Simulation summary

Q: What does PBE give for elpasolite K₂LiGaF₆?
A: The ΔEf is -2.84 eV/atom.

When MnTa2O6 (tantalite, Pbcn) is measured, the density is 8.1 g/cm³.
Task: estimate the PBE+U result for MnTa₂O₆ (P4₂/mnm, #136).
Answer: crystal density 7.76 g/cm³

Q: What does r2SCAN give for Sr₄Fe₃O₁₀ (I4/mmm, #139)?
A: The cell volume per atom is 12.0 A^3/atom.

Task: estimate the r2SCAN result for Tl₂CrNbCl₆ (C2/m, #12).
Answer: cell volume per atom 26.2 A^3/atom